diamond cubic elemental silicon, defect pair of an interstitial Cr atom and a substitutional Al impurity, charge 0, spin 5/2, about C3v symmetry, nucleus: Cr with 9 Si at 2.50 to 2.77 Å and 1 Al at 2.51 Å, part of the defect and with the most spin / DFT-HSE06 (remark: not checked against measurements) / eQV_zz/h at the ⁵³Cr nucleus 1.80 MHz / asymmetry of the EFG tensor 0.00
alpha-quartz silicon(IV) oxide, Si-site Cr, charge -2, spin 2, about C2 symmetry, nucleus: Cr with 4 O at 1.97 to 1.98 Å, part of the defect and with the most spin / DFT-HSE06 (remark: not checked against measurements) / eQV_zz/h at the ⁵³Cr nucleus 9.06 MHz / asymmetry of the EFG tensor 0.61